Simulation summary

DD-PBE0 on HSE06 geometries predicts that Si on C's site next to Si on C's site in 4H-SiC in P63mc (4H polytype, charge +1, spin 1/2, on the hexagonal site of C and the hexagonal site of C, about Cs symmetry, nucleus: Si with 3 C at 1.86 to 1.87 Å and 1 Si at 2.22 Å, 2.22 Å from the atom with the most spin, mean of 2 alike) has a local spin population from Voronoi analysis of 0.095 electrons. DD-PBE0 on HSE06 geometries gives the Si-Mg pair (Si_Hf–Mg_Hf) in ferroelectric orthorhombic HfO2 (charge -3, spin 1/2, about C1 symmetry, nucleus: Mg with 6 O at 2.11 to 2.27 Å, part of the defect, 3.19 Å from the atom with the most spin) (remark: the electron may be partly the host's own) a local spin population from Voronoi analysis of 0.003 electrons.